Simulation summary

Formula; Symmetry; Functional; Average As-site bond length (10 nearest neighbors) [Å]
gold barium bismuth arsenide (Au8Ba2Bi3As); Pm, no. 6; PBEsol; 3.023